| Formula | Space group | System | Method | Average volume per atom [Å³ per atom] |
|---|---|---|---|---|
| zinc silicon arsenide | #160 | under 6 GPa | HSE06 hybrid DFT | 20.4 |